DFT results

When polar orthorhombic (Pca21) ZrO2 with Be on 3.12% of the cation sites and compensating vacancies on 1.56% of the O sites (clamped to the polar phase's (111) plane at 0% biaxial strain, in its own lowest orientation, one quasi-random Zr31BeO63 cell) is calculated with r2SCAN+rVV10 (remark: not checked against measurements), the energy relative to the polar Pca21 film is 0.0 meV per formula unit.